| Compound | Symmetry | Case | expt. | Method | Remark | Formation energy per atom [eV per atom] |
|---|---|---|---|---|---|---|
| CdMgSSe | R3m | - | - | MACE-MPA-0 (machine-learned potential) | - | -0.98 |
| BrCl3N4Ti4 | Fmm2 | nanosheet, 1-layer-thick film | - | PET-OMat-S+D3(BJ) (machine-learned potential) | - | -1.64 |
| NTa | P6_3/mmc | - | NTa (phase not stated): formation enthalpy -250.8 kJ/mol (298.15 K) | PBE | - | -0.93 |
| Cu2MoTi | Pmn2_1 | - | - | LDA | doubtful: it includes the strain energy of another functional's geometry | 0.17 |
| Ge3N8Si3 | C2 | - | - | LDA | - | -1.00 |
| In3P2Sb | P3m1 | - | - | PBEsol | - | -0.11 |
| Hf3P2S3 | P-62m | - | - | PBEsol | - | -1.20 |
| Cd2SSe | P4/mmm | - | - | LDA | doubtful: it includes the strain energy of another functional's geometry | -0.51 |
| Li3PS2Se2 | Fmm2 | - | - | PBE | - | -0.85 |
| Ga2STe2 | Cc | - | - | PET-OMAD-S (machine-learned potential) | - | -0.38 |
| Sn3GeSi8 | P1 | - | - | PBEsol | - | 0.08 |
| AsPTa | C2/m | - | - | r2SCAN | - | -0.62 |
| Al2NbO8Ta | Immm | - | - | PBE | - | -2.80 |
| GeS2Sn | Cm | - | - | r2SCAN+rVV10 | doubtful: it includes the strain energy of another functional's geometry | -0.35 |
| AlAs5Ga2In2 | R3m | - | - | PET-OMAD-S (machine-learned potential) | - | -0.26 |
| chalcopyrite BCuSe2 | - | - | - | MS2 | doubtful: it includes the strain energy of another functional's geometry | -0.11 |